RbTaF3 (space group #221), (001) in-plane biaxial strain of -2.25% by r2SCAN meta-GGA → density of states within about 0.2 eV of the Fermi energy 1.008 states/eV per atom, half-trace of the in-plane stress tensor (compression negative) -3.181 GPa
ordered Si0.75Ge0.25O2 (space group #47) by rigid-ion Morse (force field) (remark: without LO-TO splitting) → highest phonon wavenumber at q = 0 (without LO–TO splitting) 1023 1/cm